Calculated properties

Crystal, Symmetry, Functional, net magnetization [μ_B/atom]
hexagonal CaHgCdF6, P-6, r2SCAN+rVV10, 0.00
rhombohedral La2GaAlO6, R-3, PBE0, 0.00